Computed values

TaIr (Pmma, orthorhombic) | PBEsol (remark: not checked against measurements; the lattice has imaginary phonons at 295 K in one or more functionals) | ballistic-limit conductance per cross-sectional area, current crossing the (111) plane: 0.977 ×10¹⁵ S/m² | orientation-averaged ballistic conductance per unit area: 0.869 ×10¹⁵ S/m²